Within r²SCAN, diffusion of interstitial magnesium in hafnium diboride (space group P6/mmm) (remark: not checked against measurements; may not be converged with the cell's size) is found to have a formation energy of the highest transition state for Mg migration, referenced to bulk Mg of 13.91 eV.